{"compound": "alpha-quartz SiO2", "space_group": "P3221", "system": "S on O's site next to interstitial F, charge 0, spin 1/2, about C1 symmetry", "method": "PBEsol on HSE06 geometries", "total fluorine spin population [electrons]": 0.00, "total oxygen spin population [electrons]": 0.21, "total sulfur spin population [electrons]": 0.77, "total silicon spin population [electrons]": 0.01}
{"compound": "monoclinic ZrO2", "space_group": "P21/c", "system": "F on O's site next to N on O's site, charge -1, spin 1/2, on the O site with 4 Zr at a mean 2.21 Å and the O site with 3 Zr at a mean 2.09 Å, about C1 symmetry", "method": "PBEsol on HSE06 geometries", "total fluorine spin population [electrons]": 0.01, "total nitrogen spin population [electrons]": 0.00, "total oxygen spin population [electrons]": 0.31, "total zirconium spin population [electrons]": 0.68}